formula & space group & functional & DOS(EF) [per eV per atom] \\
\hline
AgAu₄Ca & F4̄3m, #216 & r2SCAN & 0.29 \\
AuBaSi₃Y & Fmmm, #69 & r2SCAN & 0.48 \\
GaHfRh & P6̄2m, #189 & r2SCAN & 0.70 \\
Ag₂Cl₉PdRb₃ & P3̄m1, #164 & r²SCAN+rVV10 & 0.17 \\
Al₅Sc₄Y & P4/mmm, #123 & r2SCAN & 0.38 \\
Se₃Ta₂ & C2/m, #12 & r²SCAN+rVV10 & 0.16 \\
Cu2Zn7Ga2 & C2/m & r2SCAN & 0.26 \\
Bi₂Pt₃Sb & Cmcm, #63 & r2SCAN & 0.45 \\